Calculated properties

## B-ditantalum pentoxide, boron at the oxygen position (BO), Wyckoff 8f, CN = 2 (Ta), ⟨d⟩ = 1.92 Å, best-case growth for this defect, μ − μ(element) = -0.82 eV for B and -3.95 eV for O
r2SCAN with HSE06 band edges results
remark: an unsure finite-size correction; not checked against measurements
formation energy with Fermi level at valence band top (charge +5): -14.47 eV
formation energy with Fermi level in mid gap: -2.62 eV

## decomposition of H2O* to OH* + H* over Ir(111) in the presence of coadsorbed cyclopentadienyl (Cp) at 1.9 nm⁻², slab cell with a surface area of 1.61 nm²
rev-vdW-DF2 results
remark: this method missed its lab check on clean surfaces' barriers; the layer has a lower arrangement that the search missed; counts from the reactant's rearranged layer; the top may be too high, as its layer is in a higher form than the reactant's
reverse activation barrier from the separately adsorbed products: 0.76 eV
energy of the transition state relative to the gas-phase reactant: 0.35 eV

## bare (110)-oriented tantalum surface, reacted PH3 (split into P (on Ta) and 3 × H (on Ta)), surface coverage 0.81 nm⁻²
r2SCAN on r2SCAN+rVV10 geometries results
remark: other products may be lower
work function with the adsorbate: 4.89 eV

## the reaction Ti(CH3CH(CH3)O)4* → Ti(CH3CH(CH3)O)3* + CH3CH(CH3)O* on Si-terminated C54-TiSi2(111) precovered with 4.4 I per nm², 1.82 nm² cell
harmonic transition-state theory on RPBE//rev-vdW-DF2 results
remark: the surface itself rearranges; the layer rearranges into a higher form than its reference, and a lower one may exist; any barrier to entering the layer is left out; only an estimate, as no saddle converged; may be too fast, as any rise to the separated fragments isn't counted
log10 of the reaction probability per collision from the gas (300 °C, if the layer doesn't block it): -40.0

## α-cristobalite SiO2(101) with 4.9 single silanols per nm², C atom (in C4H14N3Zr; bonded to 3 H and N; one of 4 alike) of the adsorbed product of the step O-Zr(NMe2)3* + NH3 → O-Zr(NH2)(NMe2)2* + HNMe2 (earlier: Zr(NMe2)4 binds at O-H and loses NMe2 as HNMe2), coverage 0.61 per nm²
r2SCAN ΔSCF on r2SCAN+rVV10 geometries results
remark: not checked against measurements; the product may have lower forms
core-level C 1s binding-energy shift (relative to C bonded to 3 H and N in gaseous Zr(NMe2)4, a mean over 8 such atoms): -0.12 eV
initial-state part of the C 1s shift (relative to C bonded to 3 H and N in gaseous Zr(NMe2)4, a mean over 8 such atoms): 0.43 eV
final-state (screening) part of the C 1s shift (relative to C bonded to 3 H and N in gaseous Zr(NMe2)4, a mean over 8 such atoms): -0.55 eV

## SiH2(NEt2)2 adsorbed on fluorinated rutile TiO2(110), with 5.2 terminal F and 5.2 bridging F per nm², adsorbed as the whole molecule, 0.65 per square nanometre
HSE06-D3//r2SCAN+rVV10 results
remark: not checked against measurements; the program warned about an electronic state; the gap nearly closes, so it's sensitive to the cell and method; depends on the slab's thickness; the surface is metastable, as it has a lower form; at best metastable, as a reacted form is lower in r2SCAN+rVV10
adsorption energy (negative if bound): -1.02 eV

## hydroxylated α-Al2O3(0001) termination with 15.3 μ-OH/nm², C atom (in a molecule with no bond to the surface; bonded to 3 H and C; one of 4 alike) of intact adsorbed SiH2(NEt2)2, surface coverage 0.73 nm⁻²
PBEsol ΔSCF on r2SCAN+rVV10 geometries results
remark: not checked against measurements
core-level C 1s binding-energy shift (relative to C bonded to 3 H and C in gaseous SiH2(NEt2)2): -1.01 eV

## hydroxylated (111) surface of bixbyite-type In2O3, bearing 3.4 bridging OH groups per square nanometre, reaction O-InMe2* + OH → O-InMe(OH)* + Me (ligand's substitution by a radical; following O-H* + InMe3 → O-InMe2* + CH4; the grafted In is bonded to one O and one OH of the surface), in-plane supercell area 1.78 nm²
r2SCAN+rVV10 results
In-O distance at the transition state (a bond that the reaction forms): 2.05 Å
In-C distance at the transition state (a bond that the reaction breaks): 2.32 Å
lower bound on the transition state's imaginary frequency: 83 cm-1

## amorphous In-Ga oxide (In:Ga = 3:1), H atom (of a hydroxyl; nearest O at 0.972 and 2.11 Å; its O has In at 2.25 Å (which has 6 O), In at 2.25 Å (6 O), In at 2.63 Å (6 O)) at interstitial H (charge +1; as a hydroxyl; nearest metals Ga at 2.5 Å, In at 2.5 Å, In at 2.6 Å, In at 2.6 Å and In at 3.1 Å)
LAK on r2SCAN geometries results
remark: such values missed their lab check, which had only other elements; a learned potential made the glass
quadrupole coupling C_Q of ²H: 0.273 MHz
field-gradient asymmetry η: 0.06

## reaction Ta((CH3)3CN)(N(CH3)2)3* → Ta(N(CH3)2)3* + (CH3)3CN* on N-terminated ε-TaN(10-11)
rev-vdW-DF2 results
remark: this method missed its lab check; a much lower path may exist
activation barrier from the adsorbed reactant: 1.14 eV
energy of the transition state relative to the gas-phase reactant: -2.89 eV

## reaction HI* → H* + I* on Rh(111) precovered with 2.5 Me-amd per nm², 1.57 nm² cell, Me-amd: N,N'-dimethylacetamidinate
RPBE//rev-vdW-DF2 results
remark: the saddle is mainly another motion than the bond's breaking; the reactant is unbound in this method, so this means little
activation barrier from the adsorbed reactant: 0.09 eV

## one In atom filling a single Ti vacancy 0.8 Å beneath the Si/Ti-terminated (210) facet of TiSi, b < c < a setting, In moves off the lattice site on relaxation
RPBE on rescaled rev-vdW-DF2 geometries results
remark: the same calculation in rev-vdW-DF2 missed its lab check on pure metals
substitution energy (In taken from gaseous InH3 minus 3/2 H2, Ti returned to solid Ti): 0.45 eV
segregation energy (from the like site 5.1 Å deep, negative if this site is favored): -1.87 eV

## an extra Ga atom in amorphous TaB2, relaxed from the largest voids, mean over sites
r²SCAN results
remark: this method missed its lab check; a learned potential made the glass; an estimate, as the glass settled further at some sites; other atoms move most in some hops; single hops understate the barrier to diffusion
solution energy at the easiest hop's saddle (against bulk Ga): 3.85 eV

## CH2OH adsorbed on Mo(110) precovered with 6.2 I per nm², 1.12 nm² cell
rev-vdW-DF2 results
remark: this method missed its lab check on clean surfaces
formation energy (against CH4(g), H2O(g) and H2(g)): 1.35 eV
change in adsorption energy from the clean surface (positive if weaker): 0.87 eV

## INT2 for Si–O cleavage by H3PO4 in the SiO2 cluster model Si(OH)F2-OSiH3 in aqueous solution, 6 further explicit waters, etchant at 1 mol/L, associative path; at this point: adduct
ωB97M-V/SMD//B3LYP-D4 results
Si-O Wiberg bond order (bond to the leaving group): 0.38
intrinsic atomic orbital charge on the central Si: 1.98 e
intrinsic atomic orbital charge on the leaving O: -0.86 e

## near-interface Al_Hf in an a-HfO2/a-Al2O3 stack, site in the amorphous HfO2 film, 2.2 Å off interface 2, CN = 6 (O)
HISS results
remark: one site in one model; involves a charge at which the stack's own anions bond to each other; not converged with the cell's size; the same calculation in HSE06 missed its lab check
transition level above valence band of amorphous HfO2 (+1/-1): 2.03 eV

## amorphous InGaZnO_x (In/Ga/Zn molar ratio 1/3/2), Ga atom (bonded to 4 O; 3.30 Å from the defect) at an O vacancy (charge +2; the missing O was bonded to 3 Ga; nearest metals Ga at 1.9 Å, Ga at 2.1 Å, Ga at 2.4 Å, Ga at 3.3 Å and Ga at 3.3 Å)
LAK on r2SCAN geometries results
remark: such values missed their lab check; a learned potential made the glass; includes a lasting rearrangement of the glass; the sign means little, as η is near 1
quadrupole coupling C_Q of ⁷¹Ga: -21.5 MHz

## amorphous Ga-Zn oxide (Ga:Zn = 2:1), H atom (of a hydroxyl; nearest O at 0.996 and 1.71 Å; its O has Ga at 1.85 Å (which has 4 O), Ga at 1.90 Å (4 O)) at interstitial H (charge -1; as a hydroxyl; nearest metals Ga at 2.4 Å, Ga at 2.4 Å, Ga at 2.6 Å, Ga at 2.9 Å and Ga at 3.0 Å)
r²SCAN results
remark: such values missed their lab check, which had only other elements; a learned potential made the glass; metals trap two of the electrons; includes a lasting rearrangement of the glass
quadrupole coupling C_Q of ²H: 0.200 MHz
field-gradient asymmetry η: 0.11

## copper [Fm-3m], pair of substitutional Si and Ti atoms on the Cu sublattice, cell with 108 lattice sites, actual separation 2.63 Å, nominal site separation 2.53 Å, 4 mutual host neighbours
r²SCAN results
shortest Ti-Cu distance: 2.55 Å
displacement of Ti off the lattice site: 0.02 Å

## H-passivated Ge(111), one H per top Ge, with 14.4 nm⁻² O added by adsorption, removal of one surface atom as GeO(g), 1.25 nm² slab cell
rev-vdW-DF2//r2SCAN+rVV10 results
remark: not checked against measurements; a rebuilt layer, which a real surface needn't reach; an upper bound
removal energy (at the easiest site found, with any ligands taken from the surface): 2.44 eV

## amorphous-phase CaMgSi2O6, one H2O molecule, static, min.-energy site, 1 cell, d(center–nearest atom) = 0.99 Å in pristine glass, min. contact d(H···O) = 1.41 Å
r2SCAN+rVV10 results
remark: a learned potential made the glass; bonds of the glass change; for the intact gas, which may also react with the glass
Bader charge of the molecule: -0.07 e
longest bond length in the molecule: 1.054 Å
largest displacement of an atom of the glass: 1.96 Å
strain energy of the glass: 0.89 eV
strain energy that stays once the gas is removed: 0.53 eV

## P42/nmc tetragonal Hf0.25Zr0.75O2, Ga on 12.5% of cation sites, compensating O vacancies on 3.12% of O sites, fully relaxed Zr21Hf7Ga4O62 supercell, one special quasi-random structure
r2SCAN+rVV10 results
remark: not checked against measurements; the tetragonal cell is distorted, and is tetragonal only on average
mean optical permittivity: 4.86

## beta-Ga2O3 [C2/m], Ca on Ga's site, charge +1, spin 1, on the Ga site with 6 O at a mean 2.00 Å, about C1 symmetry, nucleus: Ga with 4 O at 1.81 to 1.88 Å, 3.59 Å from the atom with the most spin
DD-PBE0 on HSE06 geometries results
remark: the isotropic part lacks core polarization
isotropic ⁶⁹Ga hyperfine coupling a: -30.3 MHz
axial ⁶⁹Ga hyperfine coupling b (A∥ = a + 2b): -0.41 MHz

## an extra S atom in amorphous Ti42Si8N50, mean over cells
r²SCAN results
remark: not checked against measurements; a cell of the glass isn't fully settled; the settled glass's own saddles weren't calculated, which makes the barrier unsure; a learned potential made the glass
zero-point correction to the activation energy of permeation (from triplet S2 gas): 0.02 eV

## the reaction RuCl2(CO)3(g) + 5/2 AlH(CH3)2(g) → RuAl(s) + 5/4 Al(CH3)2Cl(g) + 1/4 AlCl3(g) + 3 CO(g) + 5/2 CH4(g)
ωB97M-V with measured sublimation enthalpies and rev-vdW-DF2's formation energy of the solid results
remark: this method missed its lab check
reaction enthalpy at 298 K: -5.39 eV

## aqueous-phase scission of the silicon–oxygen bond in Si(OH)2F-OSi(OH)3 (a molecular model for SiO2) by H3PO4, 6 added explicit waters, c(etchant) = 1 mol/L, along the associative path
r2SCAN-D4/SMD//B3LYP-D4 results
remark: this method missed its lab check
Gibbs energy of the reactant complex relative to the separated reactants (25 °C): -7.4 kJ/mol
Gibbs energy of the first transition state relative to the separated reactants (Si-O forms, 25 °C): 26.4 kJ/mol
Gibbs energy of the first intermediate relative to the separated reactants (adduct, 25 °C): 15.1 kJ/mol
Gibbs energy of the second transition state relative to the separated reactants (H transfer, 25 °C): 42.9 kJ/mol
Gibbs energy of the second intermediate relative to the separated reactants (adduct, 25 °C): 45.0 kJ/mol
Gibbs energy of the third transition state relative to the separated reactants (Si-O breaks, 25 °C): 48.0 kJ/mol

## interstitial H in amorphous Sn-Zn-O with an Sn/Zn atomic ratio of 1/2, site average
HSE06 (relaxed in HSE06) results
remark: a learned potential made the glass; not checked against measurements; only 6 of 18 sites gave a value; in r2SCAN it would probably ionise first at some sites
lowest single-hop barrier (charge -1, from H on metal to a hydroxyl): 0.86 eV

## amorphous ternary oxide containing indium and gallium in a mole ratio of 1 to 2, O atom (bonded to 2 In and 2 Ga; 3.52 Å from the defect) at an O vacancy holding one H (charge -1; as H on metal; the missing O was bonded to 1 In and 2 Ga; nearest metals Ga at 1.7 Å, Ga at 1.9 Å, In at 2.2 Å, In at 3.2 Å and Ga at 3.5 Å)
HSE06 on r2SCAN geometries results
remark: such values missed their lab check; a learned potential made the glass; the structure isn't a minimum in HSE06; metals trap two of the electrons, and in HSE06 such forms are almost never as stable as charge +1; the sign means little, as η is near 1
quadrupole coupling C_Q of ¹⁷O: -3.01 MHz

## NiSi2, (375) surface, fluorite structure, unreconstructed, terrace ending in a whole Si-Ni-Si layer, vicinal to (111), second lowest-energy edge termination in PBEsol at midway chemical potentials, whose least coordinated atom is Si with 5 neighbours, stoichiometric
PBEsol results
remark: not checked against measurements
surface energy: 1.46 J/m²

## ordered Hf0.5Zr0.5O2 [Pc], lanthanum–aluminum defect pair (LaHf–AlHf), polar orthorhombic phase, Hf and Zr in alternate (001) planes, charge -1, spin 1/2, about C1 symmetry, nucleus: O with 1 Al at 2.00 Å, 1 Hf at 2.08 Å, 1 O at 2.20 Å and 1 Zr at 2.22 Å, 2.2 Å from the atom with the most spin
r2SCAN on HSE06 geometries results
remark: this charge is never the stable one
quadrupole coupling eQVzz/h of ¹⁷O: -4.82 MHz
net spin on the atom (in its Voronoi cell): 0.361 electrons

## the gas-phase abstraction Ir(MeCp)(chd) + O → Ir(cyclo[CH2CHCHCHCHCH])(MeCp) + OH, chd: 1,3-cyclohexadiene
r2SCAN-D4//ωB97X-D3(BJ) results
remark: the same calculation in ωB97M-V missed its lab check on transition metals' reaction enthalpies
reaction enthalpy at 298 K: -82.4 kJ/mol

## Tb-doped Pbcn HfO2 (6.25 cat.% Tb) with compensating O vacancies on 1.56% of O sites, fully relaxed Hf30Tb2O63 supercell, one special quasi-random structure
r²SCAN results
remark: not checked against measurements
shortest edge of the pseudocubic cell: 4.950 Å
middle edge of the pseudocubic cell: 5.232 Å
longest edge of the pseudocubic cell: 5.709 Å